DFT results

crystal  symmetry  case  method  remark  isotropic ¹⁷⁷Hf hyperfine coupling a [MHz]  axial ¹⁷⁷Hf hyperfine coupling b (A∥ = a + 2b) [MHz]
monoclinic HfO2  P21/c  Ti on Hf's site next to interstitial Li, charge -1, spin 1, about C1 symmetry, nucleus: Hf with 7 O at 2.06 to 2.25 Å, 3.53 Å from the atom with the most spin  DFT-HSE06  hardly checked against measurements for such a metal; the isotropic part lacks core polarization  3.83  -0.10